{"formula": "monoclinic bismuth magnesium thorium oxide Bi₂Mg₁₄Th₂O₂₁", "sg": "C2/m", "xc": "r2SCAN+U", "theoretical density [g/cm³]": 5.86, "decomposition energy (negative if stable) [meV per atom]": 50}
{"formula": "orthorhombic titanium nickel silicide Ti₃Ni₂Si₃", "sg": "Cmcm", "xc": "DFT-r2SCAN", "compression modulus [GPa]": 176}
{"formula": "rhombohedral Ca₄Ga₆O₁₂(O₂)", "sg": "R3m", "xc": "DFT-r2SCAN", "EST(h⁺) [eV]": 1.59, "energy of the self-trapped hole level above the valence band maximum [eV]": 3.12, "depth of the self-trapped hole level on O [eV]": 3.12}
{"formula": "rhombohedral NaInP₂S₆", "sg": "R3", "xc": "r2SCAN+rVV10", "volume [Å³ per atom]": 22.1}
{"formula": "orthorhombic MgRhTl intermetallic", "sg": "Cmcm", "xc": "DFT-r2SCAN", "theoretical density [g/cm³]": 8.95, "decomposition energy (negative if stable) [meV per atom]": 104, "cohesive energy per atom [eV/atom]": 3.28, "density of states at the Fermi energy [per eV per atom]": 0.50}
{"formula": "trigonal Al₂Ge₂Te₅", "sg": "P3̄m1", "xc": "r2SCAN+D4", "ΔEf [eV/atom]": -0.27}
{"formula": "tetragonal IrPd₁₂Pt₁₂Cu₇ intermetallic", "sg": "P4/mmm", "case": "(111) facet", "xc": "DFT-r2SCAN", "remark": "on the IrPd6Pt6Cu3 side of (111), O next to Ir, H to Pt", "r2SCAN activation energy for H₂O dissociation from the gas phase [eV]": 0.05, "r2SCAN H₂O* dissociation barrier [eV]": 0.80, "transition-state energy ETS for dissociative adsorption of H₂O (r²SCAN) [eV]": 0.05}
{"formula": "WMoSe4", "sg": "Pm", "case": "carriers: electrons", "xc": "PBEsol, with the gap widened to HSE06's", "ion-clamped dielectric constant (Eg increased to the HSE06 value)": 12.7, "static permittivity εs (HSE06-corrected band gap)": 13.1}
{"formula": "tetragonal Bi₂ThO₄Te", "sg": "P4/mmm", "xc": "DFT-HSE06", "remark": "with spin-orbit coupling", "decomposition energy (negative if stable) [meV per atom]": 53}
{"formula": "BaNi2AsP", "sg": "I4mm", "xc": "DFT-r2SCAN", "compression modulus [GPa]": 76}
{"formula": "orthorhombic yttrium silicide Y₃Si₄", "sg": "Cmcm", "xc": "r2SCAN+rVV10", "elastic shear modulus [GPa]": 60, "modulus of elasticity [GPa]": 144}
{"formula": "(213̄1) hexagonal lanthanum silicide LaSi₂ surface", "sg": "P6/mmm", "xc": "r2SCAN+rVV10", "E_surf [J/m^2]": 0.97}
{"formula": "(001) orthorhombic manganese gallium aluminum boride Mn₂GaAl₃B₂ surface", "sg": "Pmmn", "case": "slab: large", "xc": "DFT-r2SCAN", "meta-GGA (r2SCAN) adsorption energy for *H [eV]": 0.09, "meta-GGA (r2SCAN) adsorption energy for *N [eV]": -1.27, "hydrogen adsorption energy minus nitrogen adsorption energy with the r2SCAN meta-GGA functional [eV]": 1.36}
{"formula": "trigonal HgSc₂Se₂S₂", "sg": "P3̄m1", "xc": "r2SCAN+rVV10", "volume [Å³ per atom]": 25.2}
{"formula": "MgSc7In8Te16", "sg": "C2/m", "xc": "r2SCAN+rVV10", "ΔEf [eV/atom]": -0.95}
{"formula": "In4(P2O7)3", "sg": "C2", "case": "carriers: electrons", "xc": "DFT-HSE06", "minimum vertical separation between the two lowest conduction bands near the CBM (HSE06, up to 5 eV) [eV]": 1.39}